First-principles data

With PET-OMAD-S (machine-learned potential), we obtain for SiMo4Ge7 (space group Pm) (-0.5% biaxial strain in the (001) plane) a V/N of 15 Å³/atom.
Calculations on Ti3AlC2 MAX phase (+3% uniaxial strain along [11-20]) with PBE yield a V/N of 13 Å³/atom.